DFT results

According to PET-OMat-S (machine-learned potential), CdZnHfMg (Pmmm, No. 47) has a mixing energy relative to MgHfZn$_{2}$ and MgHfCd$_{2}$ in the P4/mmm structure of 24.45 meV/atom.